Simulation summary

BaO$_6$SnTi$_2$ (space group Pmm2, orthorhombic)
functional: PBEsol
remark: doubtful
conduction-band effective mass: 0.80 m_e

CdSnTe$_2$, isolated sheet
functional: PBE
calculated energy gap: 1.06 eV